compound & symmetry & system & method & remark & result \\
\hline
Ni interstitial in a-Ta$_2$O$_5$ & - & charge state q = +3, electron chemical potential at midgap, average over the cells' most stable sites & PBEsol on r2SCAN geometries & not checked against measurements; a learned potential made the glass & heat of solution relative to bulk Ni 1.26 eV; solution energy relative to a free nickel atom -4.20 eV \\
WSi2 & I4/mmm & Fe on W's site & optB86b-vdW on r2SCAN geometries & not checked against measurements; may not be converged with the cell's size & solution energy of Fe relative to bulk Fe and bulk W 0.96 eV \\
Ag interstitial in a-Zn$_2$SiO$_4$ & - & charge state q = +1, electron chemical potential at midgap, average over the cells' most stable sites & r2SCAN+rVV10 on r2SCAN geometries & not checked against measurements; a learned potential made the glass; the glass settled further in some cells & heat of solution relative to bulk Ag 0.20 eV; solution energy relative to a free silver atom -2.97 eV \\
Ti$_2$CN & I4$_1$/amd & zirconium atom occupying a titanium lattice site (Zr$_{\mathrm{Ti}}$), atomically ordered alloy & DFT (r2SCAN) & not checked against measurements & solution energy of Zr relative to bulk Zr and bulk Ti 0.60 eV \\
cobalt monosilicide (CoSi) & P2$_1$3 & hydrogen interstitial (H$_{\mathrm{i}}$), H absorbed from H$_2$ gas into its preferred site, coordinated to 3 Co and 3 Si & RPBE on rescaled r2SCAN geometries & not checked against measurements & energy of solution ΔE$_{sol}$ (ZPE not included) 0.94 eV; heat of solution with the ZPE correction calculated in r2SCAN 1.02 eV \\
Ta$_4$N$_3$ & I4/mmm & manganese interstitial (Mn$_{\mathrm{i}}$), vacancy-ordered rock-salt structure & RPBE on r2SCAN geometries & not checked against measurements & heat of solution of Mn from bulk manganese 4.60 eV \\
trinickel silicide (Ni$_3$Si) & Pm$\bar{3}$m & germanium atom occupying a silicon lattice site (Ge$_{\mathrm{Si}}$), rich limits from the elemental reference phases or the onset of spontaneous vacancy formation, neglecting secondary compound phases & RPBE on r2SCAN geometries & not checked against measurements & Ge impurity formation energy in the Ni-rich limit, referenced to bulk Ge -1.00 eV; Ge impurity formation energy in the Si-rich limit, referenced to bulk Ge 0.70 eV \\
interstitial Ti in porous organosilicate glass (SiCOH) (methyl:Si ratio 2:3) & - & charge state q = +1, electron chemical potential at midgap, average over the cells' most stable sites & DD-PBE0 on r2SCAN geometries & not checked against measurements; the glass is a bond-switching model & solution energy relative to a free titanium atom -3.12 eV \\
ruthenium monosilicide (RuSi) & Pm$\bar{3}$m & tin atom occupying a ruthenium lattice site (Sn$_{\mathrm{Ru}}$), rich limits from the elemental reference phases or the onset of spontaneous vacancy formation, neglecting secondary compound phases & optB86b-vdW on r2SCAN geometries & not checked against measurements; may not be converged with the cell's size & Sn impurity formation energy in the Ru-rich limit, referenced to bulk Sn 5.20 eV; Sn impurity formation energy in the Si-rich limit, referenced to bulk Sn 4.60 eV \\
dinickel silicide (Ni$_2$Si) & Pnma & hafnium atom occupying a nickel lattice site (Hf$_{\mathrm{Ni}}$), lowest-energy inequivalent site, rich limits bounded by the elemental phases or spontaneous vacancy formation, competing compounds not considered & DFT (r2SCAN) & not checked against measurements & Hf impurity formation energy in the Ni-rich limit, referenced to bulk Hf 0.89 eV; Hf impurity formation energy in the Si-rich limit, referenced to bulk Hf 0.10 eV \\
Ta$_4$N$_5$ & I4/m & tin interstitial (Sn$_{\mathrm{i}}$) & DFT (r2SCAN) & not checked against measurements & heat of solution of Sn from bulk tin 5.37 eV \\
an extra Co atom in amorphous WO3 & - & charge +3, Fermi level at mid-gap, mean over cells' lowest sites & DFT (r2SCAN) & not checked against measurements; a learned potential made the glass; the glass settled further in some cells & heat of solution relative to bulk Co -2.64 eV; solution energy relative to a free cobalt atom -7.27 eV \\
amorphous In2O3 & - & one H2 molecule, at one cell's lowest site, centred 2.06 Å from the nearest atom of the undisturbed glass, closest contact H to O 1.80 Å & rev-vdW-DF2 on r2SCAN+rVV10 geometries & not checked against measurements; a learned potential made the glass; for the intact gas, which may also react with the glass & energy of solution from the gas phase (negative if energetically favourable) 0.08 eV \\
palladium silicide (Pd$_2$Si) & P$\bar{6}$2m & titanium atom occupying a silicon lattice site (Ti$_{\mathrm{Si}}$), most stable of the symmetry-inequivalent sites & DFT (r2SCAN) & not checked against measurements & solution energy of Ti relative to bulk Ti and bulk Si 0.53 eV \\
hafnium nitride (HfN) & Fm$\bar{3}$m & bromine trapped by the hafnium vacancy, Br coordinated by 6 N and 4 Hf, vacancy formation energy included, Br from HBr releasing H$_2$, removed Hf referenced to elemental Hf & PBEsol on rescaled r2SCAN geometries & not checked against measurements & energy of solution ΔE$_{sol}$ (ZPE not included) 7.42 eV; heat of solution with the ZPE correction calculated in r2SCAN 7.43 eV \\
NiSi2 & Fm-3m & Pd on Ni's site, rich limits set by the pure elements or spontaneous vacancies, ignoring other compounds & optB86b-vdW on r2SCAN geometries & not checked against measurements & Pd impurity formation energy in the Ni-rich limit, referenced to bulk Pd 0.71 eV; Pd impurity formation energy in the Si-rich limit, referenced to bulk Pd -0.28 eV \\
IrAl & Pm$\bar{3}$m & nickel atom occupying an iridium lattice site (Ni$_{\mathrm{Ir}}$) & optB86b-vdW on r2SCAN geometries & not checked against measurements; may not be converged with the cell's size & solution energy of Ni relative to bulk Ni and bulk Ir 0.52 eV \\
Mo interstitial in a-MgSiO$_3$ & - & charge state q = +1, electron chemical potential at midgap, average over the cells' most stable sites & DD-PBE0 on r2SCAN geometries & not checked against measurements; a learned potential made the glass; the glass settled further in some cells & solution energy relative to a free molybdenum atom -2.80 eV \\
TiSi & Pnma & Sc on Si's site & RPBE on r2SCAN geometries & not checked against measurements & solution energy of Sc relative to bulk Sc and bulk Si 3.33 eV \\
Mo$_3$Al & Pm$\bar{3}$n & silver atom occupying an aluminum lattice site (Ag$_{\mathrm{Al}}$), rich limits from the elemental reference phases or the onset of spontaneous vacancy formation, neglecting secondary compound phases & DFT (r2SCAN) & not checked against measurements & Ag impurity formation energy in the Mo-rich limit, referenced to bulk Ag 1.60 eV; Ag impurity formation energy in the Al-rich limit, referenced to bulk Ag 2.63 eV \\
Ga interstitial in a-W$_{50}$Si$_{20}$N$_{30}$ & - & geometry-optimized from the largest cavities, site average & DFT (r2SCAN) & not checked against measurements; a learned potential made the glass; the glass settled further at some sites & heat of solution relative to bulk Ga 0.74 eV \\
Ti$_2$AlC & P6$_3$/mmc & indium atom occupying a titanium lattice site (In$_{\mathrm{Ti}}$) & RPBE on r2SCAN geometries & not checked against measurements & solution energy of In relative to bulk In and bulk Ti 3.39 eV \\
gold (Au) & Fm$\bar{3}$m & C–vacancy complex, C coordination: 5 Au, vacancy E$_f$ included, reference state: C (diamond) & PBEsol on rescaled r2SCAN geometries & not checked against measurements & energy of solution ΔE$_{sol}$ (ZPE not included) 4.52 eV \\
ScAl & Pm-3m & Bi on Al's site & RPBE on r2SCAN geometries & not checked against measurements & solution energy of Bi relative to bulk Bi and bulk Al 1.09 eV \\